compound  system  functional  remark  result
a free-standing (110) film of 7 cation layers cut from polar orthorhombic (Pca21) HfO2  polar axis c, bare  one-shot HSE06 on r2SCAN+rVV10 orbitals and geometries  not checked against measurements; the k-mesh can miss a band edge  IP (surface with the higher vacuum level) 6.28 eV; IP (surface with the lower vacuum level) 6.16 eV; electron affinity (E_vac − EC), higher-E_vac face 1.53 eV; EA (lower-vacuum-level face) 1.41 eV; theoretical band gap (counting any surface states) 4.8 eV
substrate-free ZrO₂ film with a thickness of 6 cation layers, cut parallel to the (001) plane of the polar Pca21 crystal  polar axis c, 1×2 cell, with 2 × (OH⁻ added on the positive face and H⁺ added on the negative face), doped with 2 N for O and 1 O vacancy per 53 Å² cell, dopants in the outermost cation layer at the polarization's negative face  r2SCAN+rVV10  not checked against measurements; sensitive to the arrangement of H; the k-mesh can miss a band edge  ionisation potential at the positive polar surface 6.38 eV; IP (P⁻ surface) 6.54 eV; electron affinity of the positive polar surface 2.66 eV; electron affinity of the negative polar surface 2.83 eV; theoretical band gap (counting any surface states) 3.7 eV